Task: estimate the HSE06 on r2SCAN+rVV10 geometries result for a free-standing ZrO2 slab (parent phase: polar orthorhombic Pca21, orientation: (001), cation layers: 6) (c-axis polarization, per 27 Å² cell: 1 extra F⁻ on the positive side, 1 F in place of O on the negative side) (remark: not checked against measurements; rough, as the bare film leaves this phase).
Answer: ΔE per added surface charge pair vs. the bare slab (HF consumed, H2O released, ΔE < 0 is favorable) -1.109 eV

Q: What does LDA on r2SCAN+rVV10 geometries give for a free-standing HfO2 slab (parent phase: polar orthorhombic Pca21, orientation: (001), cation layers: 4) (polar axis: c, supercell: 1×2, negative-to-positive face transfer: 1 O²⁻ per 52 Å²) (remark: not checked against measurements; it may have no barrier to the lower form; rough, as the bare film leaves this phase; only metastable)?
A: The per-pair energy of adding charges to the surfaces of the bare film (negative means energetically favourable) is 1.117 eV.

Q: What does r2SCAN+rVV10 give for an unsupported 5-cation-layer Hf0.5Zr0.5O2 (111) slab cleaved from the centrosymmetric orthorhombic Pbcn phase (indexing cell 4.9 × 5.7 × 5.2 Å, alternate-plane Hf/Zr order, substitution per face: 2 × (2 F for one O) per 48 Å²) (remark: not checked against measurements; the bare film is only metastable)?
A: The E(products) − E(reactants) per O replaced by 2 F when the clean slab reacts with HF and liberates H2O is -2.600 eV and the ionisation energy change ΔIE from the bare film (bulk band-edge reference, two-face average) is 1.39 eV.